First-principles data

Task: estimate the HSE06 result for Zn₂Mg₄S₄TeSe (No. 8) (shear strain of +4.5% between the [001] and [010] directions).
Answer: calculated band gap Eg 3.44 eV

Q: What does r2SCAN+rVV10 give for PbSnAg₂Br₆ (No. 8) (under biaxial strain of +2% in the (001) plane, other dimensions fixed)?
A: The calculated band gap Eg is 2.79 eV.

Q: What does r2SCAN give for HgPbS2 (Cm)?
A: The calculated band gap Eg is 1.34 eV.

Task: estimate the WC result for TiHfSi (No. 129) (+1.6% strain applied along the [110] axis).
Answer: calculated band gap Eg 0.00 eV

Task: estimate the r2SCAN result for GaIn₅S₈ (No. 82) (external pressure of 2 GPa).
Answer: calculated band gap Eg 0.00 eV

Q: What does HSE06 give for MoTi₃Hf₂N₆ (No. 164)?
A: The calculated band gap Eg is 0.00 eV.

Q: What does LDA give for Ag₂YCaGe₂ (No. 164)?
A: The calculated band gap Eg is 0.00 eV.

Task: estimate the HSE12 result for In2Al2N3As (Cmm2) (at 4.5 GPa).
Answer: calculated band gap Eg 0.18 eV

Task: estimate the HSE06 result for magnesium carbodiimide (MgCN₂) (No. 166) (-3% [11-20] uniaxial strain, lateral dimensions fixed).
Answer: calculated band gap Eg 4.86 eV

Task: estimate the DD-r2SCANH result for Cd₄CsP₃ (No. 123).
Answer: calculated band gap Eg 1.17 eV

Task: estimate the HSE06 result for Mg₂Sr₃BaAs₄ (No. 8) (+0.75% strain applied along the [001] axis).
Answer: calculated band gap Eg 1.67 eV

Q: What does HISS+SOC give for SnAgSb (No. 216)?
A: The calculated band gap Eg is 0.00 eV.

Task: estimate the LDA result for Pb₂Fe (No. 136) (remark: not the ground state).
Answer: calculated band gap Eg 0.00 eV

Q: What does PBEsol give for Pb₂Mg₂Sr (No. 139)?
A: The calculated band gap Eg is 0.00 eV.

Q: What does DD-PBE0 give for Na2Pb2Se3 (C2/m)?
A: The calculated band gap Eg is 1.98 eV.

Q: What does HSE06 give for GaInPSb (No. 6)?
A: The calculated band gap Eg is 0.44 eV.

Task: estimate the SCAN+rVV10 result for Ba₂GeTe₄ (No. 11).
Answer: calculated band gap Eg 0.66 eV

Task: estimate the HISS result for SnAuPd (No. 107) (keeping the AgAuSn lattice).
Answer: calculated band gap Eg 0.00 eV

Task: estimate the DD-RSH-CAM result for Cd₄BeSe₃Te₂ (No. 44).
Answer: calculated band gap Eg 1.70 eV

Task: estimate the ωB97X result for orthorhombic lanthanum lutetium oxide (-1% biaxial strain parallel to (001)).
Answer: calculated band gap Eg 11.42 eV
When unstrained LaLuO3 (perovskite, Pnma) is measured, the optical gap is 5.6 eV.

Task: estimate the GW (G0W0@r2SCAN) result for BiLi₃S₄ (No. 121).
Answer: calculated band gap Eg 2.57 eV

Q: What does evGW@r2SCAN give for InGa3P3As (R3m) (-1.5% biaxial strain in the (0001) plane)?
A: The calculated band gap Eg is 1.42 eV.

Task: estimate the r2SCAN result for BeHgMg2Se4 (R3m) (on the lattice of BeHgMg2S4).
Answer: calculated band gap Eg 1.65 eV

Q: What does PBEsol give for LuNaTe₂ (No. 166) (keeping the NaLaTe₂ lattice)?
A: The calculated band gap Eg is 1.42 eV.